Calculated properties

Task: estimate the r2SCAN+rVV10 result for an N atom (bonded to H, N and C) of intact adsorbed benzotriazole on bare (1̄11) surface of monoclinic HfO₂ (coverage 0.76 per nm²) (remark: at best metastable, as a reacted form is lower).
Answer: interatomic distance between bonded N and H atoms 1.01 Å, r(N-N) 1.32 Å, interatomic distance between bonded N and C atoms 1.36 Å and height above the topmost non-hydrogen atom of the adsorbate-free surface 1.8 Å